Simulation summary

When the reaction O-H* + SiH(NMe2)3 → O-SiH(NMe2)2* + HNMe2 (first ligand exchange) on chlorine-treated α-Al2O3(0001) carrying 5.1 terminal Cl/nm² and 5.1 bridging OH/nm² (A = 1.37 nm² per surface cell) is calculated with HSE06-D3(BJ)//r2SCAN+rVV10 (remark: r2SCAN+rVV10 missed its lab check on barriers), the activation energy referenced to an intermediate is 2.88 eV, the E_TS − E(separated reactants) is 0.84 eV and the barrier for the back reaction out of an intermediate is 2.34 eV.
We ran r2SCAN+rVV10 on the etch step (*Ge)(*Si)(*SiF)GeF + HF(g) → (*Si)(*SiF)GeF2 + *GeH (HF breaking the Ge-Ge back bond) on (100) surface of Si0.5Ge0.5 in the 2×1 reconstruction with one F at each end of every dimer (reacting Ge (pre-reaction bonds Ge–F 1.75, Ge–Si 2.40/2.47, Ge–Ge 2.43 Å), 2.43 Å bond broken, 1.22 nm² slab cell) (remark: its k-points omit Γ, so the gap may be too wide; one random arrangement of the alloy) and found that its vacuum-referenced highest occupied eigenvalue of the slab prior to the step is -7.05 eV and its vacuum-aligned LUMO level of the starting slab is -5.64 eV.
We ran PBEsol (partly with r2SCAN force constants) + T-matrix on an In atom occupying a Zr lattice site (InZr) in monoclinic zirconium(IV) oxide (defect charge of -1) (remark: not checked against measurements; the defect's scattering is probably a little low; a charged defect's resonance can depend on the cell's size; the host's anharmonic force constants fit less well than usual) and found that its f_res,min from the phonon scattering phase shifts, sharp or broad resonance is 8.5 THz.
We ran r2SCAN+rVV10 on a bilayer of WSSe (Se-W-S from the bottom) on WSSe (S-W-Se from the bottom) midway between AbA BcB and AbA CaC stacking (in-plane lattice strained +4% along both axes, site letters run upward, cations lowercase and anions uppercase) (remark: not checked against measurements) and found that its energy measured from that of the AbA BcB registry is 15.27 meV per unit cell and its distance from the top atomic plane of the lower layer to the bottom atomic plane of the upper layer is 3.381 Å.